Relaxed structures from a DFT study of these cases:
- the Ti-H pair (Ti on Rh's site and interstitial H) in Rh (Fm-3m); 108-site supercell
- Ti on Rh's site in Rh (Fm-3m); 108-site supercell
- interstitial H in Rh (Fm-3m); 108-site supercell

They can include metastable forms, forms that only their symmetry keeps from distorting, and reference structures, such as a clean host or a free molecule. Many lattices were held, and may come from another functional. Learned potentials proposed many of the starting structures, and made any amorphous part.

A supercell with Ti in place of Rh and interstitial H (1 H, 107 Rh and 1 Ti atoms), relaxed in r2SCAN:
109
Lattice="0 -11.4155 0 -11.4155 0 0 0 0 -11.4155" pbc="T T T"
Rh 0 -11.412 -11.411
Rh -9.517 -9.52 -11.412
Rh -1.899 -9.52 -11.412
Rh -9.517 -11.412 -9.513
Rh -5.708 -11.413 -9.513
Rh -1.898 -11.412 -9.513
Ti 0 -9.58 -9.513
Rh -7.613 -9.518 -9.513
Rh -3.802 -9.518 -9.513
Rh -9.488 -7.623 -9.513
Rh -5.708 -7.613 -9.513
Rh -1.928 -7.623 -9.513
H 0 -7.507 -9.513
Rh -7.592 -5.688 -9.513
Rh -3.824 -5.688 -9.513
Rh 0 -5.651 -9.513
Rh -9.508 -3.8 -9.513
Rh -5.708 -3.805 -9.513
Rh -1.907 -3.8 -9.513
Rh -7.589 -1.921 -9.513
Rh -3.826 -1.921 -9.513
Rh 0 -1.897 -9.513
Rh 0 -11.412 -7.615
Rh -9.517 -9.52 -7.614
Rh -5.708 -9.514 -7.611
Rh -1.899 -9.52 -7.614
Rh -7.612 -7.611 -7.608
Rh -3.804 -7.611 -7.608
Rh 0 -7.623 -7.585
Rh -9.504 -5.701 -7.602
Rh -5.708 -5.71 -7.606
Rh -1.911 -5.701 -7.602
Rh -7.609 -3.804 -7.606
Rh -3.806 -3.804 -7.606
Rh 0 -3.8 -7.606
Rh -9.511 -1.9 -7.609
Rh -5.708 -1.902 -7.606
Rh -1.904 -1.9 -7.609
Rh -7.611 -0.001 -7.61
Rh -3.804 -0.001 -7.61
Rh -7.591 -9.514 -5.688
Rh -3.825 -9.514 -5.688
Rh 0 -9.518 -5.71
Rh -9.511 -7.611 -5.709
Rh -5.708 -7.607 -5.709
Rh -1.905 -7.611 -5.709
Rh -7.61 -5.71 -5.708
Rh -3.805 -5.71 -5.708
Rh 0 -5.688 -5.689
Rh -9.508 -3.804 -5.707
Rh -5.708 -3.806 -5.706
Rh -1.907 -3.804 -5.707
Rh -7.612 -1.901 -5.709
Rh -3.804 -1.901 -5.709
Rh 0 -1.921 -5.687
Rh -9.512 -0.001 -5.709
Rh -5.708 -0.006 -5.708
Rh -1.903 -0.001 -5.709
Rh 0 -11.413 -3.805
Rh -9.514 -9.514 -3.805
Rh -5.708 -9.513 -3.805
Rh -1.902 -9.514 -3.805
Rh -7.612 -7.607 -3.805
Rh -3.804 -7.607 -3.805
Rh 0 -7.613 -3.805
Rh -9.509 -5.71 -3.805
Rh -5.708 -5.707 -3.805
Rh -1.907 -5.71 -3.805
Rh -7.608 -3.806 -3.805
Rh -3.807 -3.806 -3.805
Rh 0 -3.805 -3.805
Rh -9.509 -1.902 -3.805
Rh -5.708 -1.905 -3.805
Rh -1.907 -1.902 -3.805
Rh -7.611 -0.006 -3.805
Rh -3.805 -0.006 -3.805
Rh -7.591 -9.514 -1.922
Rh -3.825 -9.514 -1.922
Rh 0 -9.518 -1.9
Rh -9.511 -7.611 -1.901
Rh -5.708 -7.607 -1.901
Rh -1.905 -7.611 -1.901
Rh -7.61 -5.71 -1.903
Rh -3.805 -5.71 -1.903
Rh 0 -5.688 -1.921
Rh -9.508 -3.804 -1.904
Rh -5.708 -3.806 -1.905
Rh -1.907 -3.804 -1.904
Rh -7.612 -1.901 -1.901
Rh -3.804 -1.901 -1.901
Rh 0 -1.921 -1.924
Rh -9.512 -0.001 -1.902
Rh -5.708 -0.006 -1.902
Rh -1.903 -0.001 -1.902
Rh -5.708 -9.514 0.001
Rh -7.612 -7.611 -0.002
Rh -3.804 -7.611 -0.002
Rh 0 -7.623 -0.025
Rh -9.504 -5.701 -0.009
Rh -5.708 -5.71 -0.004
Rh -1.911 -5.701 -0.009
Rh -7.609 -3.804 -0.005
Rh -3.806 -3.804 -0.005
Rh 0 -3.8 -0.005
Rh -9.511 -1.9 -0.002
Rh -5.708 -1.902 -0.004
Rh -1.904 -1.9 -0.002
Rh -7.611 -0.001 -0.001
Rh -3.804 -0.001 -0.001

A supercell with Ti in place of Rh and interstitial H (1 H, 107 Rh and 1 Ti atoms), relaxed in r2SCAN:
109
Lattice="0 -11.4155 0 -11.4155 0 0 0 0 -11.4155" pbc="T T T"
Rh -11.411 -11.407 -11.412
Rh -9.52 -9.512 -11.409
Rh -1.895 -9.508 -11.412
Rh -11.414 -7.617 -11.409
Rh -9.517 -11.407 -9.518
Rh -5.711 -11.413 -9.517
Rh -1.893 -11.406 -9.549
Ti -11.41 -9.508 -9.518
Rh -7.617 -9.511 -9.515
Rh -3.807 -9.503 -9.522
Rh -9.52 -7.617 -9.514
Rh -5.709 -7.61 -9.514
Rh -1.895 -7.614 -9.518
Rh -11.414 -5.714 -9.515
Rh -7.593 -5.69 -9.513
Rh -3.824 -5.69 -9.514
Rh -9.513 -3.807 -9.514
Rh -5.711 -3.808 -9.513
Rh -1.9 -3.808 -9.517
Rh -11.406 -1.905 -9.522
Rh -7.593 -1.921 -9.514
Rh -3.831 -1.928 -9.521
Rh -11.38 -11.406 -7.62
Rh -9.517 -9.508 -7.618
Rh -5.711 -9.509 -7.613
Rh -1.893 -9.477 -7.62
Rh -11.411 -7.614 -7.618
Rh -7.612 -7.61 -7.611
Rh -3.806 -7.609 -7.611
Rh -9.512 -5.71 -7.611
Rh -5.708 -5.709 -7.606
Rh -1.902 -5.71 -7.61
Rh -11.412 -3.808 -7.613
Rh -7.612 -3.806 -7.606
Rh -3.808 -3.808 -7.606
Rh -9.512 -1.903 -7.611
Rh -5.71 -1.905 -7.606
Rh -1.902 -1.94 -7.611
Rh -7.613 0 -7.61
Rh -3.843 0.001 -7.611
H -1.906 -0.004 -7.607
Rh -11.406 -9.503 -5.706
Rh -7.593 -9.512 -5.689
Rh -3.831 -9.505 -5.682
Rh -9.511 -7.608 -5.71
Rh -5.709 -7.605 -5.708
Rh -1.902 -7.609 -5.707
Rh -7.612 -5.71 -5.71
Rh -3.804 -5.71 -5.709
Rh 0.001 -5.69 -5.689
Rh -9.508 -3.807 -5.708
Rh -5.71 -3.807 -5.706
Rh -1.907 -3.808 -5.705
Rh -11.408 -1.928 -5.682
Rh -7.613 -1.901 -5.709
Rh -3.813 -1.91 -5.7
Rh -9.512 0 -5.707
Rh -5.71 -0.004 -5.705
Rh -1.902 0.001 -5.67
Rh -11.412 -11.413 -3.802
Rh -9.513 -9.512 -3.804
Rh -5.711 -9.513 -3.802
Rh -1.9 -9.509 -3.802
Rh -7.611 -7.605 -3.805
Rh -3.805 -7.605 -3.804
Rh 0.001 -7.61 -3.804
Rh -9.508 -5.709 -3.805
Rh -5.708 -5.706 -3.805
Rh -1.907 -5.709 -3.805
Rh -7.609 -3.806 -3.805
Rh -3.807 -3.807 -3.803
Rh 0 -3.808 -3.802
Rh -9.508 -1.902 -3.804
Rh -5.71 -1.905 -3.803
Rh -1.907 -1.905 -3.803
Rh -7.612 -0.004 -3.805
Rh -3.808 -0.004 -3.803
Rh -11.414 -9.511 -1.896
Rh -7.593 -9.513 -1.92
Rh -3.824 -9.512 -1.92
Rh -9.512 -7.61 -1.9
Rh -5.708 -7.605 -1.902
Rh -1.902 -7.61 -1.9
Rh -7.613 -5.71 -1.9
Rh -3.803 -5.71 -1.901
Rh 0 -5.69 -1.92
Rh -9.508 -3.805 -1.902
Rh -5.708 -3.806 -1.904
Rh -1.907 -3.806 -1.901
Rh -7.612 -1.9 -1.901
Rh -3.804 -1.901 -1.9
Rh 0.001 -1.921 -1.92
Rh -9.512 0 -1.9
Rh -5.708 -0.004 -1.901
Rh -1.902 0 -1.9
Rh -5.709 -9.512 0
Rh -7.613 -7.61 -0.001
Rh -3.803 -7.608 -0.002
Rh -9.512 -5.71 -0.001
Rh -5.708 -5.709 -0.005
Rh -1.902 -5.71 -0.001
Rh -7.611 -3.805 -0.005
Rh -3.805 -3.807 -0.005
Rh 0.001 -3.807 0
Rh -9.511 -1.901 -0.002
Rh -5.709 -1.902 -0.005
Rh -1.902 -1.903 -0.001
Rh -7.612 0 -0.001
Rh -3.806 0 -0.001

A supercell with Ti in place of Rh and interstitial H (1 H, 107 Rh and 1 Ti atoms), relaxed in r2SCAN:
109
Lattice="0 -11.4155 0 -11.4155 0 0 0 0 -11.4155" pbc="T T T"
Rh 0 -11.41 -11.403
Rh -9.513 -9.521 -11.398
Rh -5.708 -9.514 -11.413
Rh -1.903 -9.521 -11.398
Rh -7.61 -7.611 -11.411
Rh -3.805 -7.611 -11.411
Rh 0 -7.618 -11.365
Rh -9.505 -5.702 -11.407
Rh -1.911 -5.702 -11.407
Rh 0 -3.802 -11.41
Rh -9.519 -11.41 -9.511
Rh -5.708 -11.414 -9.512
Rh -1.897 -11.41 -9.511
Rh -7.615 -9.513 -9.511
Rh -3.801 -9.513 -9.511
Ti 0 -9.518 -9.51
Rh -9.517 -7.618 -9.509
Rh -5.708 -7.612 -9.512
Rh -1.898 -7.618 -9.509
Rh -7.592 -5.689 -9.511
Rh -3.824 -5.689 -9.511
Rh 0 -5.71 -9.51
Rh -9.514 -3.803 -9.511
Rh -5.708 -3.805 -9.512
Rh -1.901 -3.803 -9.511
Rh -7.591 -1.92 -9.512
Rh -3.824 -1.92 -9.512
Rh 0 -1.895 -9.513
Rh 0 -11.408 -7.619
Rh -9.52 -9.514 -7.619
Rh -5.708 -9.513 -7.612
Rh -1.896 -9.514 -7.619
Rh -7.611 -7.611 -7.61
Rh -3.804 -7.611 -7.61
Rh 0 -7.618 -7.619
Rh -9.512 -5.709 -7.61
Rh -5.708 -5.709 -7.606
Rh -1.904 -5.709 -7.61
Rh -7.611 -3.805 -7.606
Rh -3.805 -3.805 -7.606
Rh 0 -3.804 -7.612
Rh -9.514 -1.9 -7.611
Rh -5.708 -1.902 -7.606
Rh -1.902 -1.9 -7.611
Rh -7.612 0 -7.611
Rh -3.804 0 -7.611
Rh -7.591 -9.514 -5.692
Rh -3.825 -9.514 -5.692
Rh 0 -9.517 -5.718
Rh -9.509 -7.611 -5.713
Rh -5.708 -7.607 -5.709
Rh -1.906 -7.611 -5.713
Rh -7.611 -5.709 -5.711
Rh -3.805 -5.709 -5.711
Rh 0 -5.686 -5.693
Rh -9.508 -3.803 -5.711
Rh -5.708 -3.805 -5.706
Rh -1.907 -3.803 -5.711
Rh -7.612 -1.9 -5.711
Rh -3.804 -1.9 -5.711
Rh 0 -1.919 -5.691
Rh -9.512 -0.001 -5.712
Rh -5.708 -0.005 -5.709
Rh -1.903 -0.001 -5.712
Rh -9.506 -9.522 -3.814
Rh -5.708 -9.515 -3.806
Rh -1.909 -9.522 -3.814
Rh -7.609 -7.607 -3.808
Rh -3.807 -7.607 -3.808
Rh 0 -7.612 -3.846
Rh -9.501 -5.701 -3.813
Rh -5.708 -5.705 -3.806
Rh -1.914 -5.701 -3.813
Rh -7.607 -3.803 -3.806
Rh -3.808 -3.803 -3.806
Rh 0 -3.801 -3.811
Rh -9.508 -1.902 -3.806
Rh -5.708 -1.904 -3.805
Rh -1.907 -1.902 -3.806
Rh -7.61 -0.007 -3.806
Rh -3.805 -0.007 -3.806
Rh 0 0 -3.809
Rh 0 -9.552 -1.897
Rh -7.59 -9.517 -1.921
Rh -3.825 -9.517 -1.921
Rh -9.476 -7.611 -1.899
Rh -5.708 -7.607 -1.902
Rh -1.939 -7.611 -1.899
H 0 -7.606 -1.907
Rh -7.61 -5.706 -1.9
Rh -3.806 -5.706 -1.9
Rh 0 -5.653 -1.918
Rh -9.506 -3.803 -1.902
Rh -5.708 -3.805 -1.904
Rh -1.91 -3.803 -1.902
Rh -7.612 -1.901 -1.9
Rh -3.804 -1.901 -1.9
Rh 0 -1.92 -1.921
Rh -9.51 -0.002 -1.9
Rh -5.708 -0.005 -1.902
Rh -1.906 -0.002 -1.9
Rh -5.708 -5.708 -0.003
Rh -7.609 -3.803 -0.003
Rh -3.806 -3.803 -0.003
Rh -9.512 -1.9 0.001
Rh -5.708 -1.902 -0.004
Rh -1.904 -1.9 0.001
Rh -7.611 -0.002 0.001
Rh -3.805 -0.002 0.001

A supercell with Ti in place of Rh and interstitial H (1 H, 107 Rh and 1 Ti atoms), relaxed in r2SCAN:
109
Lattice="0 -11.4155 0 -11.4155 0 0 0 0 -11.4155" pbc="T T T"
Rh 0 -11.41 -11.407
Rh -9.507 -9.527 -11.408
Rh -5.71 -9.514 -11.414
Rh -1.9 -9.521 -11.413
Rh -7.611 -0.002 -11.414
H -0.956 -6.657 -10.469
Rh -9.519 -11.41 -9.511
Rh -1.894 -11.41 -9.513
Ti -11.413 -9.515 -9.511
Rh -7.615 -9.515 -9.511
Rh -3.811 -9.527 -9.513
Rh -1.949 -7.678 -9.461
Rh -9.512 -7.624 -9.508
Rh -5.709 -7.612 -9.513
Rh -11.359 -5.658 -9.456
Rh -7.592 -5.689 -9.513
Rh -3.828 -5.684 -9.509
Rh -9.503 -3.793 -9.512
Rh -5.711 -3.802 -9.512
Rh -1.906 -3.798 -9.508
Rh -7.591 -1.919 -9.512
Rh -3.825 -1.919 -9.513
Rh 0 -1.896 -9.513
Rh -5.71 0 -9.513
Rh -11.413 -11.41 -7.617
Rh -9.519 -9.515 -7.617
Rh -5.71 -9.514 -7.61
Rh -1.895 -9.527 -7.604
Rh -11.41 -7.624 -7.61
Rh -7.611 -7.611 -7.608
Rh -3.813 -7.611 -7.6
Rh -9.501 -5.711 -7.599
Rh -5.708 -5.708 -7.605
Rh -1.906 -5.706 -7.606
Rh -7.608 -3.803 -7.603
Rh -3.806 -3.804 -7.605
Rh 0.001 -3.793 -7.6
Rh -9.51 -1.898 -7.607
Rh -5.708 -1.901 -7.604
Rh -1.903 -1.899 -7.609
Rh -7.612 0 -7.609
Rh -3.805 -0.003 -7.609
Rh -11.414 -9.515 -5.712
Rh -7.592 -9.513 -5.689
Rh -3.824 -9.514 -5.688
Rh -9.511 -7.611 -5.708
Rh -5.709 -7.605 -5.707
Rh -1.902 -7.61 -5.71
Rh -7.61 -5.709 -5.708
Rh -3.804 -5.709 -5.709
Rh 0 -5.689 -5.69
Rh -9.506 -3.803 -5.706
Rh -5.708 -3.804 -5.706
Rh -1.907 -3.804 -5.708
Rh -11.414 -1.919 -5.689
Rh -7.611 -1.899 -5.708
Rh -3.804 -1.9 -5.71
Rh -9.511 0 -5.709
Rh -5.708 -0.004 -5.707
Rh -1.901 -0.002 -5.708
Rh -9.512 -9.514 -3.807
Rh -5.708 -9.511 -3.805
Rh -1.901 -9.514 -3.807
Rh -7.61 -7.605 -3.807
Rh -3.805 -7.607 -3.807
Rh 0 -7.612 -3.806
Rh -9.508 -5.708 -3.806
Rh -5.71 -5.706 -3.807
Rh -1.906 -5.709 -3.806
Rh -7.609 -3.804 -3.805
Rh -3.809 -3.803 -3.809
Rh 0.001 -3.802 -3.808
Rh -9.507 -1.901 -3.805
Rh -5.708 -1.903 -3.806
Rh -1.907 -1.9 -3.808
Rh -7.61 -0.004 -3.805
Rh -3.805 -0.003 -3.805
Rh 0 0 -3.807
Rh -7.59 -9.514 -1.922
Rh -3.824 -9.514 -1.922
Rh 0 -9.527 -1.909
Rh -9.502 -7.611 -1.91
Rh -5.71 -7.607 -1.902
Rh -1.907 -7.616 -1.906
Rh -11.412 -5.684 -1.926
Rh -7.612 -5.709 -1.901
Rh -3.817 -5.71 -1.915
Rh -9.508 -3.804 -1.903
Rh -5.711 -3.803 -1.906
Rh -1.908 -3.793 -1.915
Rh -7.612 -1.9 -1.901
Rh -3.806 -1.898 -1.903
Rh 0 -1.919 -1.923
Rh -9.511 -0.003 -1.902
Rh -5.708 -0.003 -1.902
Rh -1.903 -0.002 -1.902
Rh -1.96 -5.651 -0.057
Rh -11.364 -7.678 -0.046
Rh -7.613 -7.61 0.001
Rh -3.809 -7.616 -0.004
Rh -9.508 -5.706 -0.004
Rh -5.708 -5.709 -0.003
Rh -11.411 -3.798 -0.003
Rh -7.611 -3.804 -0.004
Rh -3.818 -3.793 -0.005
Rh -9.512 -1.899 0
Rh -5.71 -1.9 -0.004
Rh -1.903 -1.899 -0.001
Rh -3.805 -0.002 -0.001

A supercell with Ti in place of Rh and interstitial H (1 H, 107 Rh and 1 Ti atoms), relaxed in r2SCAN:
109
Lattice="0 -11.4155 0 -11.4155 0 0 0 0 -11.4155" pbc="T T T"
Rh -9.52 -9.517 -11.411
Rh -0.004 -7.617 -11.411
Ti -0.062 -9.575 -9.575
Rh -9.464 -7.561 -9.583
Rh -9.52 -11.411 -9.517
Rh -7.605 -9.521 -9.521
Rh -3.801 -9.513 -9.513
Rh -5.706 -7.613 -9.514
Rh -1.898 -7.617 -9.517
Rh -7.583 -5.68 -9.514
Rh -3.826 -5.688 -9.514
Rh -0.008 -5.702 -9.521
Rh -9.516 -3.803 -9.514
Rh -5.705 -3.802 -9.513
Rh -1.904 -3.802 -9.514
Rh -7.591 -1.923 -9.514
Rh -3.826 -1.924 -9.514
Rh 0 -1.898 -9.513
Rh -5.705 -0.001 -9.514
Rh -1.902 0.001 -9.513
H -10.379 -8.477 -8.477
Rh -0.004 -11.411 -7.617
Rh -9.464 -9.583 -7.561
Rh -5.706 -9.514 -7.613
Rh -1.898 -9.517 -7.617
Rh -7.605 -7.607 -7.607
Rh -3.802 -7.611 -7.611
Rh -0.07 -7.561 -7.561
Rh -9.509 -5.703 -7.607
Rh -5.708 -5.709 -7.608
Rh -1.915 -5.696 -7.611
Rh -7.612 -3.806 -7.608
Rh -3.806 -3.805 -7.606
Rh -0.001 -3.803 -7.613
Rh -9.513 -1.9 -7.611
Rh -5.708 -1.904 -7.606
Rh -1.904 -1.901 -7.61
Rh -7.599 -0.012 -7.611
Rh -3.803 -0.001 -7.61
Rh -7.583 -9.514 -5.68
Rh -3.826 -9.514 -5.688
Rh -0.008 -9.521 -5.702
Rh -9.509 -7.607 -5.703
Rh -5.708 -7.608 -5.709
Rh -1.915 -7.611 -5.696
Rh -7.61 -5.708 -5.708
Rh -3.808 -5.709 -5.709
Rh -0.001 -5.68 -5.68
Rh -9.51 -3.806 -5.709
Rh -5.708 -3.806 -5.706
Rh -1.909 -3.804 -5.707
Rh -7.611 -1.905 -5.709
Rh -3.804 -1.901 -5.711
Rh -0.001 -1.923 -5.688
Rh -9.514 -0.012 -5.696
Rh -5.706 -0.006 -5.707
Rh -1.904 -0.001 -5.71
Rh -9.516 -9.514 -3.803
Rh -5.705 -9.513 -3.802
Rh -1.904 -9.514 -3.802
Rh -7.612 -7.608 -3.806
Rh -3.806 -7.606 -3.805
Rh -0.001 -7.613 -3.803
Rh -9.51 -5.709 -3.806
Rh -5.708 -5.706 -3.806
Rh -1.909 -5.707 -3.804
Rh -7.609 -3.806 -3.806
Rh -3.808 -3.805 -3.805
Rh 0 -3.802 -3.802
Rh -9.509 -1.904 -3.805
Rh -5.708 -1.906 -3.805
Rh -1.909 -1.903 -3.806
Rh -7.61 -0.006 -3.804
Rh -3.805 -0.007 -3.806
Rh -0.001 -0.001 -3.802
Rh -7.591 -9.514 -1.923
Rh -3.826 -9.514 -1.924
Rh 0 -9.513 -1.898
Rh -9.513 -7.611 -1.9
Rh -5.708 -7.606 -1.904
Rh -1.904 -7.61 -1.901
Rh -7.611 -5.709 -1.905
Rh -3.804 -5.711 -1.901
Rh -0.001 -5.688 -1.923
Rh -9.509 -3.805 -1.904
Rh -5.708 -3.805 -1.906
Rh -1.909 -3.806 -1.903
Rh -7.614 -1.901 -1.901
Rh -3.804 -1.902 -1.902
Rh -0.001 -1.924 -1.924
Rh -9.513 -0.001 -1.901
Rh -5.708 -0.007 -1.903
Rh -1.905 -0.002 -1.903
Rh -5.705 -9.514 -0.001
Rh -1.902 -9.513 0.001
Rh -7.599 -7.611 -0.012
Rh -3.803 -7.61 -0.001
Rh -9.514 -5.696 -0.012
Rh -5.706 -5.707 -0.006
Rh -1.904 -5.71 -0.001
Rh -7.61 -3.804 -0.006
Rh -3.805 -3.806 -0.007
Rh -0.001 -3.802 -0.001
Rh -9.513 -1.901 -0.001
Rh -5.708 -1.903 -0.007
Rh -1.905 -1.903 -0.002
Rh -7.612 -0.001 -0.001
Rh -3.806 -0.002 -0.002
Rh 0 0.001 0.001
